Simulation summary

At the HSE06 level, monoclinic Sr₃Ca₂ZnN₃Cl₃ in Cm shows a calculated band gap of 3.12 eV.
According to rSCAN, ScAlN2 in P4/nmm has a calculated band gap of 0.64 eV.
According to WC, tetragonal ordered AlAs₀.₅Sb₀.₅ in P-4m2 (-1.5% uniaxial strain along [110], other dimensions held) has a calculated band gap of 0.58 eV.
According to GFN1-xTB (tight binding), trigonal W₃MoS₂Se₆ in P3m1 (-0.75% biaxial strain in the (0001) plane) (remark: doubtful: it relaxed to a cell whose proportions differ from the given one's by over 8%) has a calculated band gap of 1.14 eV.